compound	space group	system	method	remark	result
Sc3Ge2	P4/mbm, No. 127	(0 0 1) face	DFT (r2SCAN)	on the Sc side of (001), with the saddle 0.49 eV below the gas	Ea(NH3(g) dissociative adsorption, r2SCAN) 0.00 eV
Tc2Fe3Al4	P-3m1, No. 164	-	DFT (r2SCAN)	-	E_form -0.24 eV per atom
Sr8Pd23RuO32	I-4m2, No. 119	-	DFT (r2SCAN)	-	average volume per atom 12.5 Å3/atom
Tb2HfAl9	P4/mmm, No. 123	(0 0 1) face	DFT (r2SCAN)	-	surface energy σ 1.30 J m⁻²